First-principles data

Q: What does HSE06//r²SCAN+rVV10 give for the removal of one surface atom as SiH4(g) on Si(111), with one H on each top Si atom, after adsorbing 1.7 H per nm² (1.15 nm² cell) (remark: not checked against measurements; a rebuilt layer, which a real surface needn't reach; an upper bound)?
A: The E_rem, lowest value among the sites found, any ligands sourced from the surface is 3.78 eV.